Simulation summary

Task: estimate the r²SCAN result for Co4Fe3 (space group R3m, #160) (remark: metallic, and in good metals electrons carry most of the heat).
Answer: bulk/shear modulus ratio 1.90, speed of sound (longitudinal) 6.30 km s⁻¹, S-wave velocity VS 3.50 km s⁻¹, average sound velocity 3.90 km s⁻¹, Debye temperature θD 517 K and minimum lattice thermal conductivity 1.5 W/m-K

Q: What does r²SCAN give for Hf3K2OF12 (space group R-3m, #166)?
A: The computed Eg^dir (with SOC) is 7.10 eV.

Task: estimate the r²SCAN result for Co21Re2B6 (space group Fm-3m, #225).
Answer: nearest-neighbour Co–B distance 2.06 Å, Co–Co nearest-neighbor distance 2.32 Å and nearest-neighbour Re–Co distance 2.36 Å

Task: estimate the r2SCAN+U result for CrSrKF6 (space group P-31c, #163).
Answer: spin splitting between the valence band edges 2.30 eV and onset of opposite-spin states above the bottom of the conduction band 0.85 eV

Task: estimate the r2SCAN+U result for CsCdNpI6 (space group C2).
Answer: centre of gravity of the occupied Np 5f states with respect to the top of the valence band -0.50 eV, number of 5p electrons per iodine atom in filled states 5.5 and centre of gravity of the occupied I 5p states with respect to the top of the valence band -1.61 eV

Q: What does r²SCAN give for Al4AuSc5 (space group P4/mmm, #123)?
A: The nearest-neighbour Sc–Au distance is 2.91 Å and the nearest-neighbour Sc–Al distance is 2.92 Å.

Task: estimate the r²SCAN result for Pd3AgZn (space group C2/m).
Answer: plasma energy ħω_p 5.46 eV, RMS Fermi velocity 7.26 ×10⁵ m/s, ρ0 × λ 12.9 ×10⁻¹⁶ Ω m², lowest free-carrier plasma energy 4.36 eV, maximum plasma energy ħω_p 6.11 eV and figure of merit ρλ along the optimal transport axis 9.83 ×10⁻¹⁶ Ω m²

Q: What does r2SCAN+rVV10 give for KInGa2Br8 (space group P-3)?
A: The volume per atom is 35.1 A^3/atom.